ordered ZnS0.6Te0.4 in No. 5, uniaxially strained by +2% along [010]
functional: PBEsol
conduction-band effective mass: 0.12 mₑ

BaCaTi2O6 in Amm2, -1.5% biaxial strain in the (001) plane, other dimensions held
functional: LDA
conduction-band effective mass: 0.60 mₑ

ordered ZnSe0.5Te0.5 in No. 156
functional: mBJ
conduction-band effective mass: 0.20 mₑ

Pb5Se2Te3 in C2/m, -0.5% biaxial strain in the (001) plane
functional: PBEsol
remark: doubtful
conduction-band effective mass: 0.13 mₑ

ordered K1.5Na0.5TeO3 in No. 147, biaxially strained by -1.2% in the (0001) plane
functional: PBE+D3(BJ)
conduction-band effective mass: 1.18 mₑ

ordered Sc0.25Al0.75N in No. 8, biaxially strained by +2% in the (100) plane
functional: r²SCAN
conduction-band effective mass: 0.33 mₑ

BiSbTe3, two-dimensional (2D) nanosheet
functional: PBE
conduction-band effective mass: 0.10 mₑ

ScIn3O6 in No. 146
functional: LDA
conduction-band effective mass: 0.28 mₑ

ordered Sn0.5Ge0.5O, two-dimensional (2D) nanosheet
functional: r²SCAN
conduction-band effective mass: 0.92 mₑ

Ag2SiTeO6 in R3
functional: LDA
conduction-band effective mass: 0.28 mₑ

ordered CsBaCl2.5Br0.5 in No. 65
functional: AM05
conduction-band effective mass: 0.46 mₑ

KCsClI in P4/mmm, at 0.5 GPa
functional: PBEsol
conduction-band effective mass: 0.40 mₑ

GeSiO4 in P321, -2% biaxial strain in the (0001) plane
functional: r²SCAN
conduction-band effective mass: 0.56 mₑ

InBiSb4Se6Te3, two-dimensional (2D) nanosheet
functional: r2SCAN+D4
remark: doubtful
conduction-band effective mass: 0.59 mₑ

w-BN in P63mc, +1.5% uniaxial strain along [0001]
functional: LDA
conduction-band effective mass: 0.41 mₑ

SrGa2As2 in No. 14
functional: TASK
remark: doubtful
conduction-band effective mass: 0.42 mₑ

Sc4N3F3 in No. 5, ε = +2% along [100], all other strain components zero
functional: PBEsol
conduction-band effective mass: 1.85 mₑ

MgZn5O6 in No. 157, biaxially strained by -2.25% in the (0001) plane
functional: optB88-vdW
conduction-band effective mass: 0.19 mₑ

ordered In0.75Ga0.25Te0.5S0.5 in No. 156, biaxially strained by +0.75% in the (0001) plane
functional: r²SCAN
conduction-band effective mass: 0.14 mₑ

Cu2BiSbS4 in No. 11
functional: PBE
conduction-band effective mass: 0.48 mₑ

WMoTe4, sheet, +2% biaxial strain in its plane
functional: revPBE
conduction-band effective mass: 0.38 mₑ

GeSi11 in No. 146
functional: LDA
remark: doubtful: the gap is so narrow that the bands may be inverted
conduction-band effective mass: 0.27 mₑ

cubic BaZrO3 in Pm-3m, -2.4% uniaxial strain along [110], other dimensions held
functional: vdW-DF-cx
conduction-band effective mass: 0.46 mₑ

GaAl5As6 in No. 25, uniaxially strained by -1% along [010]
functional: LDA
remark: doubtful
conduction-band effective mass: 0.32 mₑ

PAsO4 in No. 62
functional: PBE+rVV10L
conduction-band effective mass: 1.19 mₑ

ordered Sc0.25In0.5Ga0.25N in No. 156, biaxially strained by -1.2% in the (0001) plane
functional: WC
conduction-band effective mass: 0.14 mₑ

ordered Zr0.5Hf0.5O2 in No. 119, biaxially strained by +1.5% in the (001) plane
functional: r²SCAN
conduction-band effective mass: 0.65 mₑ

Na2MgMn3O8 in No. 166
functional: LDA+U
conduction-band effective mass: 0.99 mₑ

HfWO5 in No. 107
functional: PBEsol
conduction-band effective mass: 0.44 mₑ

La4Y2O9 in No. 12, under biaxial strain of +3% in the (001) plane, other dimensions fixed
functional: PBE
remark: doubtful
conduction-band effective mass: 1.37 mₑ

ScNbO4 in No. 115
functional: PBEsol
remark: doubtful
conduction-band effective mass: 0.60 mₑ

ordered W0.5Mo0.5SeTe in No. 44, uniaxially strained by +3% along [001]
functional: PBE
conduction-band effective mass: 0.57 mₑ